Calculated properties

## MnSnF6 (Fm-3m)
r2SCAN+U results
mean Bader effective charge QB of Mn: 1.73 e
mean Bader effective charge QB of Sn: 2.88 e
mean Bader effective charge QB of F: -0.77 e

## V6AuSb (Pm-3)
DFT-r2SCAN results
mean Bader effective charge QB of V: 0.57 e
mean Bader effective charge QB of Au: -1.97 e
mean Bader effective charge QB of Sb: -1.43 e

## Mg8IrIn2 (Immm)
DFT-r2SCAN results
ΔHf: -0.20 eV/atom

## Cs2VF6 (Immm)
r2SCAN+U results
a-axis hole effective mass: 23 m_0

## HfTi4Nb2 (R-3m)
DFT-r2SCAN results
principal component of the electric field gradient at the hafnium site: -12.6 ×10²¹ V/m²
EFG asymmetry parameter η at the Hf site: 0.00
absolute value of the nuclear quadrupole coupling constant of hafnium: 1024 MHz
highest-frequency Hf NQR line: 219 MHz
principal component of the electric field gradient at the niobium site: -0.09 ×10²¹ V/m²
EFG asymmetry parameter η at the Nb site: 0.00

## Na2TlVBr6 (P1)
r2SCAN+U+rVV10 results
saturation magnetisation μ_0M_s: 0.078 T

## LaScNi2P2 (P-3m1)
DFT-r2SCAN results
σ_abs/V for a small spherical nanoparticle in water at λ = 400–700 nm: 16 μm²/μm³
σ_abs/V for a small spherical nanoparticle in water at λ = 700–1350 nm: 6.3 μm²/μm³

## Ag5SnSe5 (C2/m)
DFT-r2SCAN results
mean ε2 over 800–2500 nm (interband only, no Drude term): 10

## Fr3Ag2F9 (P-3m1)
r2SCAN shifted to the HSE06 gap results
n∞: 1.94
high-frequency dielectric constant ε∞: 3.75
refractive index at 589 nm: 2.19
optical birefringence (λ → ∞): 0.051
birefringence Δn at 589 nm: 0.104
Abbe number (νd): 3.1

## Ba2TaSe2S2 (I4/mmm)
r2SCAN+rVV10 results
remark: metallic, and in good metals electrons carry most of the heat
κe at 300 K (Wiedemann–Franz, r2SCAN): 8.4 W/(m·K)
ratio of bulk modulus to shear modulus: 1.96
longitudinal sound velocity vL: 4.29 km s⁻¹
shear sound velocity: 2.37 km s⁻¹
average sound speed v_avg: 2.64 km s⁻¹
Debye temperature: 262 K
minimum phonon thermal conductivity: 0.56 W/(m·K)

## ScZrAs2 (R-3m)
DFT-r2SCAN results
mean ε2 over 800–2500 nm (interband only, no Drude term): 8.5

## Ba3Dy2O5Cl2 (I4/mmm)
DFT-r2SCAN results
modulus of elasticity in shear: 34.7 GPa
Young's modulus of elasticity: 89.8 GPa
negative ratio of transverse to axial strain: 0.29
mass per unit volume: 6.05 g/cm3
incompressibility K: 70.7 GPa
universal anisotropy index A^U: 0.71